| crystal | symmetry | system | method | result |
|---|---|---|---|---|
| TiNb3Al8 | P4mm | interstitial H | DFT-r2SCAN | binding energy of a single interstitial H atom 0.98 eV; volume occupied by a single inserted H atom 1.0 Å³; change in the cell's net magnetic moment due to a single hydrogen interstitial 0.46 μ_B |
| trigonal K$_{2}$CsSb | #164 | - | HSE06+D3 | total magnetic moment per atom 0.00 μB/atom |